Computed values

With r²SCAN, we obtain for a Zn atom (bonded to 5 O; to 4 O without the defect; 2.19 Å from the defect) at an O vacancy (charge +2; the missing O was bonded to 2 Ga and 1 Zn; nearest metals Ga at 1.4 Å, Zn at 2.2 Å, Ga at 2.5 Å, Zn at 2.7 Å and Zn at 2.8 Å) in amorphous In-Ga-Zn-O (In:Ga:Zn = 2:1:3) (remark: not checked against measurements; a learned potential made the glass; includes a lasting rearrangement of the glass; without the cell's charged background, about 0.2 eV higher per unit of positive charge; with the core hole its sign may differ) an initial-state Zn 1s binding-energy shift (relative to its element's mean in the defect-free film) of -0.06 eV and an initial-state Zn 1s binding-energy shift (relative to the same atom without the defect) of 0.48 eV.
With r²SCAN, we obtain for a Zn atom (bonded to 5 O; 2.45 Å from the defect) at interstitial H (charge +1; as a hydroxyl; nearest metals Zn at 2.4 Å, Zn at 2.5 Å, Zn at 2.6 Å, In at 2.7 Å and Zn at 3.0 Å) in amorphous In-Zn oxide (In:Zn = 1:2) (remark: not checked against measurements; a learned potential made the glass; without the cell's charged background, about 0.2 eV higher per unit of positive charge; with the core hole its sign may differ) an initial-state Zn 1s binding-energy shift (relative to its element's mean in the defect-free film) of -0.06 eV and an initial-state Zn 1s binding-energy shift (relative to the same atom without the defect) of 0.05 eV.
With r²SCAN, we obtain for a Zn atom (bonded to 3 O; 3.58 Å from the defect) at an O vacancy holding one H (charge +1; as H on metal; the missing O was bonded to 1 In and 2 Zn; nearest metals Zn at 1.8 Å, In at 2.1 Å, Zn at 2.4 Å, Zn at 3.4 Å and Zn at 3.5 Å) in a-In-Zn-O (cation ratio In:Zn = 1:1) (remark: not checked against measurements; a learned potential made the glass; the structure isn't a minimum in HSE06; without the cell's charged background, about 0.2 eV higher per unit of positive charge; with the core hole its sign may differ) an initial-state Zn 1s binding-energy shift (relative to its element's mean in the defect-free film) of 0.68 eV and an initial-state Zn 1s binding-energy shift (relative to the same atom without the defect) of 0.08 eV.